Simulation summary

Calculations on a (110) slab of SiO$_2$ in #82 (18.5 Å film) with DFT (PBE) (remark: doubtful: it includes the strain energy of another functional's geometry) yield a surface energy of 1.72 J/m². When SiO2 (amorphous) is measured, the mean surface energy is 0.259 J/m² (296 K, surface in air, HF solution calorimetry).
With SevenNet-l3i5 (machine-learned potential), we obtain for a (100) slab of Mg$_3$Zn$_2$O$_5$ in #12 (8.7 Å film) a surface energy of 2.26 J/m².
Calculations on the (010) surface of PtPdSi2 in Pmc21 (6.1 Å film) with vdW-DF-cx (remark: doubtful: it includes the strain energy of another functional's geometry) yield a surface energy of 2.35 J/m².
With DFT (PBEsol), we obtain for a (010) slab of Co$_4$SiGe$_3$ in #8 (3.6 Å film) a surface energy of 1.87 J/m².